Within r2SCAN+rVV10, tetragonal (P4mm) BaTiO3(001) sandwiched between RuO2-terminated SrRuO3(001) electrodes under short-circuit conditions (17 cation planes thick, ending in BaO, cubic perovskite SrRuO3 strained to fit the film, abrupt single-domain model, with Ca in place of all the outermost cations at its top interface, polarized toward the top interface) (remark: not checked against measurements; sensitive to spin; sensitive to spin in the reference capacitor) is found to have a change in the top electron barrier on going from the stoichiometric to the off-stoichiometric interface of 0.04 eV.

a shorted capacitor of wurtzite Al0.67Sc0.33N (0001) between Pt(111) electrodes (8 cation planes thick, ordered alloy with zigzag chains of the rarer cation, fcc Pt strained to fit the film, single domain, with 1 N added for each outermost cation at its top interface, polarized toward the top interface) was studied in TASK on r2SCAN+rVV10 geometries (remark: not checked against measurements), where its change in the top electron barrier on going from the stoichiometric to the off-stoichiometric interface equals -0.53 eV.

Within LDA on r2SCAN+rVV10 geometries, an MFM capacitor at 0 V (ferroelectric: tetragonal P4mm PbTiO3 (001), both electrodes: Pt (001)) (17 cation planes thick, ending in TiO2, fcc Pt strained to fit the film, abrupt single-domain model, with Zr in place of all the outermost cations at its top interface, polarized away from the top interface) (remark: not checked against measurements) is found to have a change in the top electron barrier on going from the stoichiometric to the off-stoichiometric interface of -0.25 eV.

Within PBEsol on r2SCAN+rVV10 geometries, an orthorhombic (Pca2_1) Hf0.5Zr0.5O2(001) ferroelectric capacitor with Mo(110) electrodes at zero bias (8 cation planes thick, ordered alloy, bcc Mo strained to fit the film, abrupt single-domain model, polarization counted from cubic fluorite, with 1/2 O added and 1/2 H added for each outermost cation at its top interface, polarized toward the top interface) (remark: not checked against measurements) is found to have a change in the top electron barrier on going from the stoichiometric to the off-stoichiometric interface of 0.09 eV.

Within RPBE on r2SCAN+rVV10 geometries, an orthorhombic (Pca2_1) Hf0.5Zr0.5O2(001) ferroelectric capacitor with W(110) electrodes at zero bias (8 cation planes thick, ordered alloy, bcc W strained to fit the film, abrupt single-domain model, polarization counted from cubic fluorite, with 1/2 O removed for each outermost cation at its top interface, polarized away from the top interface) (remark: not checked against measurements) is found to have a change in the top electron barrier on going from the stoichiometric to the off-stoichiometric interface of 0.00 eV.

an orthorhombic (Pca2_1) Hf0.5Zr0.5O2(111) ferroelectric capacitor with Ru(0001) electrodes at zero bias (6 cation planes thick, ordered alloy, hcp Ru strained to fit the film, abrupt single-domain model, polarization counted from cubic fluorite, with 1/2 O removed and 1/2 F added for each outermost cation at its top interface, polarized away from the top interface) was studied in r2SCAN+rVV10 (remark: not checked against measurements), where its change in the top electron barrier on going from the stoichiometric to the off-stoichiometric interface equals -0.22 eV.

Within TASK on r2SCAN+rVV10 geometries, FE Hf0.5Zr0.5O2(001) (Pca2_1) between Si-terminated CoSi2(001) plates with no voltage across them (8 cation planes thick, ordered alloy, fluorite-type CoSi2 strained to fit the film, abrupt single-domain model, polarization counted from cubic fluorite, with 1 O removed for each outermost cation at its top interface, polarized away from the top interface) (remark: not checked against measurements; the electrode is strained by up to 5.1%) is found to have a change in the top electron barrier on going from the stoichiometric to the off-stoichiometric interface of -0.02 eV.

Within r2SCAN+rVV10, a shorted metal-ferroelectric-metal structure of Pca2_1 Hf0.5Zr0.5O2(001) with Ti-terminated TiN(111) as top and bottom electrodes (8 cation planes thick, ordered alloy, rock-salt TiN strained to fit the film, abrupt single-domain model, polarization counted from cubic fluorite, with 1/2 N added for each outermost cation at its top interface, polarized away from the top interface) (remark: not checked against measurements; the film became distorted at an interface; the reference film became distorted at an interface) is found to have a change in the top electron barrier on going from the stoichiometric to the off-stoichiometric interface of 0.27 eV.

the Al(111)/w-Al0.67Sc0.33N(0001)/Al(111) capacitor in short circuit (8 cation planes thick, ordered alloy with zigzag chains of the rarer cation, fcc Al strained to fit the film, abrupt single-domain model, with 1/3 F added for each outermost cation at its top interface, polarized toward the top interface) was studied in PBEsol on r2SCAN+rVV10 geometries (remark: not checked against measurements; an electrode reconstructed; an electrode reconstructed in the reference capacitor), where its change in the top electron barrier on going from the stoichiometric to the off-stoichiometric interface equals -0.41 eV.

tetragonal (P4mm) PbTiO3(001) sandwiched between RuO2-terminated SrRuO3(001) electrodes under short-circuit conditions (17 cation planes thick, ending in PbO, cubic perovskite SrRuO3 strained to fit the film, abrupt single-domain model, with Ba in place of all the outermost cations at its top interface, polarized toward the top interface) was studied in RPBE on r2SCAN+rVV10 geometries (remark: not checked against measurements; carriers spilled into the film in r2SCAN+rVV10, so barriers and fields reflect a pinned band edge, not the interface; a band edge is near the Fermi level in r2SCAN+rVV10, so carriers may spill into the film in the reference capacitor), where its change in the top electron barrier on going from the stoichiometric to the off-stoichiometric interface equals -0.18 eV.

Within TASK on r2SCAN+rVV10 geometries, a hexagonal wurtzite Al0.67Sc0.33N(0001) slab between the Ti-terminated (111) surfaces of two TiN electrodes shorted together (8 cation planes thick, ordered alloy with zigzag chains of the rarer cation, rock-salt TiN strained to fit the film, abrupt single-domain model, with 1/3 N removed for each outermost cation at its top interface, polarized toward the top interface) (remark: not checked against measurements; the electrode is strained by up to 5.6%) is found to have a change in the top electron barrier on going from the stoichiometric to the off-stoichiometric interface of -1.25 eV.